First-principles data

According to PET-OMat-S (machine-learned potential), Ti6NiAl (space group Pm-3) (remark: without LO-TO splitting) has a highest zone-center phonon frequency of 311 cm-1.
According to HSE06+D3, monoclinic C3H3BrN2O3 (space group P2_1/m, No. 11) has a lattice constant a of 6.840 Å, a lattice constant b of 6.386 Å, a lattice constant c of 7.034 Å, a density of 2.201 g/cm³, a mean distance to the nearest neighbour of 1.270 Å and a β of the conventional cell of 106.7 °.
At the optB88-vdW level, rhombohedral Ru7Mo6 (space group R-3m, No. 166) shows a density of states within about 0.4 eV of the Fermi level of 1.094 states/eV per atom.
At the MACE-MPA-0 (machine-learned potential) level, tetragonal AlTlRh4Sc2 (space group P4/mmm, No. 123) shows a formation energy of -0.83 eV/atom.
According to PET-OMat-S (machine-learned potential), tetragonal Zr4NiN5 (space group I4/m, No. 87) (remark: without LO-TO splitting) has a highest zone-center phonon frequency of 525 cm-1.
According to HSE06+D3, trigonal SbTeBr (space group P3m1, No. 156) (same cell size and shape as SbSeBr) has a calculated band gap of 1.24 eV.
According to DFT-PBEsol, trigonal TiTa2SiC4 (space group P3m1, No. 156) (P3m1 chemical order, 20% hetero-pairs) has a volume of 12.7 Å³/atom.
At the DFT-HSE06 level, monoclinic TlAuI4 (space group C2/m, No. 12) (under 2 GPa) shows a volume of 37.2 Å³/atom.
According to rSCAN, orthorhombic NiRuMoW (space group Pmm2, No. 25) (uniaxial strain ε = -1.6% along [010]) has a density of states within about 0.2 eV of the Fermi level of 0.924 states/eV per atom and a mean Fermi velocity of 3.462 10⁵ m/s.
At the PET-MAD-S 1.6 (machine-learned potential) level, monoclinic V2TaHfC4 (space group C2/m, No. 12) (uniaxial strain ε = +3% along [100]) shows an energy relative to the unstrained cell of 8.983 meV/atom and a uniaxial stress, positive in tension of 9.291 GPa.
According to r2SCAN+rVV10, cubic ReTe2 (space group Pa-3, No. 205) has a volume of 23.0 Å³/atom.
According to TPSS, trigonal SnPb2S2Te (space group P-3m1, No. 164) has a calculated band gap of 0.24 eV.
At the optB86b-vdW level, monoclinic MoP2 (space group C2/m, No. 12) (remark: doubtful: it includes the strain energy of another functional's geometry) shows an energy relative to the Cmc21 structure of 28.41 meV/atom.
At the DFT-r2SCAN level, monoclinic AlGaBSb3 (space group Cm, No. 8) (remark: doubtful: the gap is so narrow that the bands may be inverted) shows a hole mass (harmonic mean over directions) of 0.122 m_e.
According to SevenNet-0 (machine-learned potential), Li2HgGeS3Se (space group P1) (P1 order with 50% unlike pairs) has a bulk modulus of 29 GPa.
At the DFT-HSE06 level, rhombohedral TlLaS2 (space group R-3m, No. 166) shows a calculated smallest direct gap of 3.284 eV.
At the MACE-MPA-0 (machine-learned potential) level, tetragonal Co2HfP2 (space group I4/mmm, No. 139) shows a shear modulus (Hill average) of 82.08 GPa, a Young's modulus (Hill average) of 217.8 GPa, an elastic constant C11 of 345.2 GPa, an elastic constant C12 of 108.6 GPa, an elastic constant C13 of 158.8 GPa and an elastic constant C33 of 347.7 GPa.
According to DFT-HSE06, triclinic Zn4Si3GeO12 (space group P-1, No. 2) (under 5 GPa) has a lattice constant a of 4.829 Å, a lattice constant b of 4.929 Å, a lattice constant c of 7.021 Å, a density of 6.065 g/cm³, a mean distance to the nearest neighbour of 1.825 Å and a shortest distance from O to its first shell of neighbours of 1.752 Å.
At the DFT-PBEsol level, tetragonal FeCaC (space group P4/nmm, No. 129) shows a volume of 15.7 Å³/atom.
According to PBEsol+DMFT, Ni3Se2 (space group Cmcm) (on the lattice of Ni3Te2) has a largest lasting moment of a d shell in the paramagnet of 0.424 μB, a largest instantaneous moment of a d shell of 1.062 μB and a mass enhancement of the quasiparticles of 2.549.
At the MACE-MPA-0 (machine-learned potential) level, rhombohedral NbZrRuN2 (space group R3m, No. 160) (uniaxial strain ε = -1% along [0001]) shows a volume of 12.4 Å³/atom.
According to PET-OMat-S (machine-learned potential), tetragonal HgPd2Sc3 (space group P4/mmm, No. 123) has a bulk modulus of 95 GPa.
According to DFT-PBEsol, monoclinic Cd2Cu2Ba2O5 (space group C2/m, No. 12) has a bulk modulus of 87 GPa.
According to DFT-HSE06, BaIr2Ga5 (space group Immm) (+1.5% shear strain between [001] and [100]) has a calculated band gap of 0.00 eV.
At the DFT-r2SCAN level, hexagonal GaMo2Si (space group P6_3/mmc, No. 194) shows a density of 7.468 g/cm³, a mean distance to the nearest neighbour of 2.468 Å, a lattice constant a of 3.513 Å, a lattice constant c of 12.06 Å and a mean distance from the Mo site to its 6 nearest neighbours of 2.533 Å.
According to DFT-HSE06, tetragonal MnLaSiN (space group P4/nmm, No. 129) (AFM, alternating (001) planes) has a calculated band gap of 0.00 eV.
At the DFT (LDA) level, Ti3Ru2Cu (space group P-3m1) (on the lattice of Ti3Co2Cu) shows a density of states within about 0.2 eV of the Fermi level of 0.582 states/eV per atom.
According to r2SCAN50, monoclinic NaNCO (space group Pm, No. 6) has a calculated band gap of 8.93 eV.
According to PET-OMat-S (machine-learned potential), rhombohedral MgCN2 (space group R-3m, No. 166) (uniaxial strain ε = -2% along [0001]) has a volume of 11.1 Å³/atom.
According to MACE-MPA-0 (machine-learned potential), monoclinic PdIr2CoY2 (space group C2/m, No. 12) (remark: not the ground state; without LO-TO splitting) has a highest zone-center phonon frequency of 216 cm-1.
According to DFT-PBEsol, trigonal Si4GeSn3 (space group P3m1, No. 156) (biaxially strained by +0.8% in the (0001) plane) has a density of states within about 0.2 eV of the Fermi level of 0.034 states/eV per atom, an energy relative to the unstrained cell of 1.424 meV/atom and a mean in-plane stress, positive in tension of 1.164 GPa.
At the PBEsol+DMFT level, tetragonal NiNbSi (space group P4/nmm, No. 129) shows a largest lasting moment of a d shell in the paramagnet of 0.112 μB, a largest instantaneous moment of a d shell of 1.721 μB and a mass enhancement of the quasiparticles of 1.235.